cubic perovskite BaOsO3, at 12 GPa / CHGNet 0.3.0 (machine-learned potential) (remark: without LO-TO splitting) / top zone-centre optical mode 603 cm-1
FePdCu2 (space group P4mm, No. 99), -2% uniaxial strain along [100] / DFT-PBEsol (remark: without LO-TO splitting) / top zone-centre optical mode 269 cm-1
Cd3Hg2Se5 (space group I-4m2) / MACE-MPA-0+D3(BJ) (machine-learned potential) (remark: without LO-TO splitting) / top zone-centre optical mode 187 cm-1
Nb2Fe3Sn2 (space group R3m, No. 160) / DFT-r2SCAN (remark: without LO-TO splitting) / top zone-centre optical mode 292 cm-1
EuAgSeF (space group P4/nmm, No. 129), +1% uniaxial strain along [110] / PET-OMat-S (machine-learned potential) (remark: without LO-TO splitting) / top zone-centre optical mode 259 cm-1
Rb2VCl3F (space group Immm, No. 71), +2.4% uniaxial strain along [001], other dimensions held / DFT-HSE06 (remark: not the ground state; without LO-TO splitting) / top zone-centre optical mode 339 cm-1
Ba2CdTe2F2 (space group P-4m2, No. 115), on the lattice of Ba2ZnTe2F2 / SevenNet-0 (machine-learned potential) (remark: without LO-TO splitting) / top zone-centre optical mode 251 cm-1
SnBr2 (space group C2/m, No. 12), at 2 GPa / r2SCAN+rVV10 (remark: without LO-TO splitting) / top zone-centre optical mode 169 cm-1